Within transition-state theory on ωB97M-V//r²SCAN+rVV10, the reaction C2H3O2* + H2O → AcOH + OH* at a full inhibitor layer of acetic acid (bound by AcOH + NH2* → C2H3O2* + NH3; 4.3 per nm²) on amorphous Si3N4 with 4.3 NH2 and 4.3 NH per nm² (1.16 nm² cell, gas at 10 Pa) (remark: r2SCAN+rVV10 missed its lab check on layers' densities and losses; its edge-sharing tetrahedra may be unusually reactive; one patch of a glass that a learned potential made; the loss may only thin the layer; the saddle covers only part of the step; the slab has a lower form; the top comes before the co-reactant splits) is found to have a base-10 logarithm of the per-site net rate in s⁻¹ at 150 °C, assuming no competing reactions of -5.0, a base-10 logarithm of the per-site net rate in s⁻¹ at 250 °C, assuming no competing reactions of -4.1, a base-10 logarithm of the per-site net rate in s⁻¹ at 350 °C, assuming no competing reactions of -3.5 and a base-10 logarithm of the per-site net rate in s⁻¹ at 450 °C, assuming no competing reactions of -3.0.
An O atom (bonded to 1 In, 1 Ga and 1 Zn; 1.74 Å from the defect) at interstitial H (charge +1; as a hydroxyl; nearest metals Ga at 2.4 Å, Zn at 2.5 Å, In at 2.7 Å, Ga at 2.8 Å and In at 3.1 Å) in amorphous InGaZnO4 was studied in r2SCAN (remark: not checked against measurements; a learned potential made the glass; without the cell's charged background, about 0.2 eV higher per unit of positive charge; with the core hole its sign may differ), where its initial-state O 1s core-level binding energy shift relative to the O average in the defect-free film equals 0.15 eV and its defect-induced initial-state shift in the O 1s binding energy of the same atom equals 0.37 eV.
wurtzite Al0.75Sc0.25N alloyed with Zn at 4.17% of the metal sites and O at 4.17% of the non-metal sites (zero external stress, random alloy modelled by one Al34Sc12Zn2N46O2 SQS) was studied in HSE06, where its basal-plane static dielectric constant at fixed strain equals 9.01 and its c-axis static dielectric constant, strain-clamped equals 11.98.
Within transition-state theory on ωB97M-V//r²SCAN+rVV10, the reaction Ru(chd)(CO)3 → Ru(chd)(CO)2* + CO (Ru(chd)(CO)3 = tricarbonyl(1,3-cyclohexadiene)ruthenium) at a full inhibitor layer of (dimethylamino)trimethylsilane (bound by SiMe3(NMe2) + H* → SiC3H9* + C2H7N; 0.7 per nm²) on methylated amorphous SiO2 (a model of SiOCH), with 2.8 Si-CH3 and 1.4 OH per nm² (1.45 nm² cell, gas at 10 Pa) (remark: not checked against measurements; a product has no bond to the surface, and might desorb; one patch of a glass that a learned potential made; the slab may have a lower form; with estimated vibrations) is found to have a base-10 logarithm of the per-site net rate in s⁻¹ at 150 °C, assuming no competing reactions of -11.4, a base-10 logarithm of the per-site net rate in s⁻¹ at 250 °C, assuming no competing reactions of -9.5 and a base-10 logarithm of the per-site net rate in s⁻¹ at 350 °C, assuming no competing reactions of -8.2.
Within r²SCAN+rVV10, a gain peak (mostly the scissor of BH2 bonded to Ge) in the infrared difference spectrum (after less before, reacting groups only, field normal to the surface, 20 cm-1 line width) of the step BH3(g) → BH2* + H* (at neighbouring atoms of two dimers in one row (bare Si and bare Ge)) on clean (2 × 1) Si(001) surface (simulation cell of 2.4 nm²) (remark: not checked against measurements; this method's intensities are noisy on Si and Ge, and weak ones by twofold or more; the product may have lower forms) is found to have an infrared intensity per cell of a single line as high as the gain peak of 17 km/mol.
Tetrakis(dimethylamido)hafnium adsorbed on a full inhibitor layer of thiophene (bound by thiophene → C4H4S*; 2.5 per nm²), less one molecule per cell, on clean Ru(0001) surface (supercell area of 1.57 nm²) was studied in optB88-vdW//r²SCAN+rVV10 (remark: not checked against measurements), where its molecular ΔE_ads (negative for binding) equals -1.35 eV.
Within HSE06 on r²SCAN+rVV10 geometries, a freestanding (001)-oriented ZrO2 thin film 6 cation layers thick, cut from the ferroelectric orthorhombic Pca2_1 phase (c as the polar axis, negative surface decorated with H⁺ and positive surface with OH⁻, 3 of each per 1×2 cell of area 53 Å²) (remark: not checked against measurements; sensitive to the arrangement of H; the k-mesh can miss a band edge) is found to have an IP of the P+ surface of 7.77 eV, an E_vac − E_VBM at the negative polar surface of 7.20 eV, an EA of the positively polarized surface of 2.52 eV, a depth of the conduction band minimum below the vacuum level of the negative polar face of 1.94 eV and a calculated VBM–CBM gap (counting any surface states) of 5.3 eV.
The reaction O-H* + HfCp(NMe2)3 → O-Hf(C5H5)(NMe2)2* + HNMe2 (HfCp(NMe2)3 = (cyclopentadienyl)tris(dimethylamido)hafnium) at a full inhibitor layer of methanesulfonic acid (bound by MeSO3H + OH* → CH3SO3* + H2O; 4.2 per nm²) on amorphous HfO2 with 6.7 OH per nm² (1.19 nm² cell) was studied in HSE06-D3(BJ)//r²SCAN+rVV10 (remark: not checked against measurements; a higher saddle may lie on the way; an unconfirmed saddle; one patch of a glass that a learned potential made), where its transition-state energy relative to the separated reactants equals 1.91 eV, its energy barrier with respect to the adsorbed state equals 2.78 eV and its TS energy on the inhibited surface relative to that on the uninhibited surface, each at its best site equals 3.66 eV.
A surface O atom (bonded to 3 Mo, and to Si of the adsorbate; 0.3 Å above the adsorbate-free surface's top heavy atom; one of 2 alike) beside reacted SiH2I2 (split into SiH2 (on O) and 2 × I (on Mo)) on Mo(110), with half a layer of O in threefold hollows (2×1) (coverage 0.89 per nm²) was studied in PBEsol ΔSCF on r²SCAN+rVV10 geometries (remark: its lab check passed, but had no case like this; other products may be lower), where its O 1s core-electron binding energy (CEBE) from EF on a scale anchored to one measured line equals 531.70 eV.
the surface reaction CHC* + O* ⟶ C2* + OH* on the W(110) slab was studied in harmonic transition-state theory on optB88-vdW//rev-vdW-DF2 (remark: the same calculation in rev-vdW-DF2 missed its lab check on barriers), where its log10 of the forward rate coefficient in s⁻¹ per surface site at 200 °C, for unit coverages of the reactants equals -5.8, its log10 of the forward rate coefficient in s⁻¹ per surface site at 300 °C, for unit coverages of the reactants equals -2.5, its log10 of the forward rate coefficient in s⁻¹ per surface site at 400 °C, for unit coverages of the reactants equals -0.1 and its log10 of the backward rate constant in site⁻¹ s⁻¹ at 300 °C and unit coverages equals 7.4.
atomic Cl adsorbed on fluorinated bixbyite In2O3(111), with 10.1 F per nm² (at an adsorbate coverage of 0.56 per square nanometre) was studied in rev-vdW-DF2//r²SCAN+rVV10 (remark: not checked against measurements; distant slab atoms move, so it may depend on the cell's size; one of several forms of this termination), where its binding energy to the surface (negative if bound) equals -0.80 eV and its Ead referenced to 0.5 Cl2 equals 0.61 eV.
A15 Mo3Sn (single-crystalline, (111) top surface, I ∥ [10-1], specularity parameter p = 0 at all surfaces) was studied in r²SCAN + a Boltzmann size-effect model (remark: not checked against measurements; its bulk resistivity comes from a calculation that missed its lab check), where its 295 K resistivity of a 5 nm-thick film equals 26.5 uOhm cm, its 295 K resistivity of a 10 nm-thick film equals 22.0 uOhm cm and its 295 K resistivity of a 20 nm-thick film equals 19.7 uOhm cm.
Within PBEsol, a-Ta36Si54N10 (quenched from the melt) (remark: a learned potential made the glass) is found to have a typical distance from each N atom to its closest N neighbor of 2.76 Å, a typical d(N–nearest Ta) of 2.06 Å, a typical d(N–nearest Si) of 2.41 Å, a typical distance from each Ta atom to its closest Ta neighbor of 2.93 Å, a typical d(Ta–nearest Si) of 2.56 Å and a typical distance from each Si atom to its closest Si neighbor of 2.43 Å.
Within r2SCAN, interstitial N in Ni3Si (Pm-3m) (most stable site, N next to 6 Ni) (remark: rough, from a coarse k-mesh) is found to have a V_rel of 10.8 Å3.
Within ωB97M-V without VV10//ωB97X-D3(BJ), gaseous ZrCl2(NMe2)2 (name: dichlorobis(dimethylamido)zirconium) (remark: not checked against measurements) is found to have a mean static electronic polarizability volume α′ of 21.0 Å3.
The reaction Al* + 3 F* + 2 Si(CH3)3(OCH3)(g) → Al vacancy + AlF(OCH3)2(g) + 2 SiF(CH3)3(g) at a top Al atom (originally bonded to 2 O and 2 F) on amorphous Al2O3 with 7.2 F/nm² (cell area 1.11 nm²) was studied in RPBE//r²SCAN+rVV10 (remark: r2SCAN+rVV10 missed its lab check on which materials etch; one patch of a glass that a learned potential made; the surface is metastable, as it has a lower form), where its overall reaction energy per atom removed equals 1.59 eV.
Within ωB97M-V/SMD//B3LYP-D4 with 12 explicit outer waters, aqueous [VCl(H2O)5]⁺ (octahedral, quartet) is found to have an intrinsic atomic orbital charge summed over the explicit outer waters of 0.39 e.
the reaction Pt(CH3)2(cod)* → Pt(CH3)2* + cod* on Si-terminated PtSi(011) (axes b < a < c) (cod: 1,5-cyclooctadiene) was studied in RPBE//rev-vdW-DF2 (remark: it probably has a faster way to split; DFT didn't follow the whole path; the saddle is mainly another motion than the bond's breaking), where its reaction barrier measured from the adsorbed reactant equals 0.67 eV and its transition-state energy referenced to the vapor-phase reactant equals 0.44 eV.
TiI4/AlI3/H2 thermal ALD of Al3Ti (dosed in that order) on Al-terminated Al3Ti(110) (doses: 10 Pa for 2 s then 100 Pa for 10 s then 100 Pa for 10 s, with 5 s purges) was studied in a mean-field microkinetic model on optB88-vdW//rev-vdW-DF2 (worse than guessing on published processes) (remark: this model missed its lab check; etching; that may be false, as this functional puts deposition too far uphill; the amount may depend on the film's assumed reach), where its net number of Al atoms deposited per unit area per cycle at 300 °C equals -11 atoms/nm², its net number of Ti atoms deposited per unit area per cycle at 300 °C equals -3.8 atoms/nm², its net number of Al atoms deposited per unit area per cycle at 400 °C equals -11 atoms/nm² and its net number of Ti atoms deposited per unit area per cycle at 400 °C equals -3.8 atoms/nm².
Within r²SCAN with semicore states, an O atom (bonded to 1 In and 2 Ga at 1.87 to 2.14 Å) in In-Ga-Zn oxide (amorphous, 2:2:1 metal atomic ratio) (sample 3, generated by quenching, no defect introduced) (remark: such values missed their lab check; a learned potential made the glass) is found to have a ¹⁷O C_Q of 5.23 MHz.
Within r²SCAN+rVV10, a surface N atom (bonded to H and 3 Ga; level with the adsorbate-free surface's top heavy atom) beside reacted acetic acid (split into C2H3O2 (on Ga) and H (on N)) on pristine GaN (10-10) facet (surface concentration Γ = 1.01 nm⁻²) (remark: other products may be lower) is found to have a bond distance R(N–H) of 1.02 Å, a length of the shortest nitrogen–gallium bond of 1.93 Å and a maximum N–Ga bond length of 1.96 Å.
Within r²SCAN+rVV10, Fe single atom + 21.8° 5/7 tilt GB (B-B bonds) in free-standing h-BN monolayer (at the energy maximum along the penetration reaction coordinate) is found to have an E_def(sheet) of 4.85 eV.
An O atom (bonded to 4 In; 3.91 Å from the defect) at interstitial H (charge +1; as a hydroxyl; nearest metals Zn at 2.3 Å, Zn at 2.5 Å, In at 2.6 Å, Zn at 2.9 Å and In at 2.9 Å) in a-InZnO (In:Zn = 1:1) was studied in LAK on r²SCAN geometries (remark: such values missed their lab check; a learned potential made the glass), where its ¹⁷O C_Q equals -1.83 MHz.
a single selenium vacancy in a freestanding 2H-WSe2 monolayer at a biaxial tensile strain of 2% was studied in rev-vdW-DF2 (remark: not checked against measurements), where its uncharged defect formation energy with solid selenium as the reservoir equals 3.04 eV, its defect formation energy in the neutral charge state, W-rich limit equals 2.32 eV and its defect formation energy in the neutral charge state, Se-rich limit equals 3.04 eV.